Task: estimate the r2SCAN+rVV10 result for Pm-3n Nb3Au(110) on Pnma Na2S5(011), fit 2 (remark: this method failed a lab check: work of separation).
Answer: work of separation 3.86 J/m^2

Q: What does r2SCAN+rVV10 give for Bi(0001) on SnO2(100) (rutile structure) (remark: this method failed a lab check: a work of adhesion's change between two substrates)?
A: The work of separation is 0.520 J/m^2, the work of adhesion (lesser of the work of separation and twice the metal surface energy) is 0.517 J/m^2 and the Young–Dupré contact angle is 48.4 °.

Task: estimate the r2SCAN+rVV10 result for a film of Ru₅Si₃(110) on bismuth selenide (0001) (remark: this method failed a lab check: work of separation).
Answer: work of separation 1.60 J/m^2

Task: estimate the r2SCAN+rVV10 result for P6/mmm AlB2(10-12) on I-42d AgGaTe2(110) (remark: this method failed a lab check: work of separation).
Answer: work of separation 1.10 J/m^2